| Crystal | Case | Method | Remark | ⁷¹Ga QCC (C_Q) [MHz] | Electric field gradient asymmetry parameter |
|---|---|---|---|---|---|
| amorphous phase of InGaZnO4 (3 K/ps quench) | Ga atom (bonded to 4 O; 3.33 Å from the defect) at interstitial H (charge -1; as H on metal; nearest metals Zn at 1.7 Å, In at 1.8 Å, In at 2.8 Å, Ga at 3.3 Å and Zn at 3.5 Å) | r2SCAN | such values missed their lab check; a learned potential made the glass; usually not the lowest form at this charge | 16.9 | 0.40 |